Calculated properties

formula & space group & method & bulk modulus [GPa] \\
\hline
W5NbTa2 & Pmm2 & PET-OMAD-S (machine-learned potential) & 250 \\
Na2KN9 & C2/m & PET-OMat-S (machine-learned potential) & 22 \\
ScBa2O3Cl & P4/nmm & MACE-MPA-0 (machine-learned potential) & 63 \\
Al2LaYO6 & R-3 & DFT (PBEsol) & 144 \\
FrPtH & Cmcm & DFT (PBEsol) & 26 \\
NaSrIrH6 & F-43m & SevenNet-l3i5 (machine-learned potential) & 42 \\
Ca5SrSe6 & C2/m & PET-OMat-S+D3(BJ) (machine-learned potential) & 49 \\
FrNiH & Cmcm & DFT (PBEsol) & 22 \\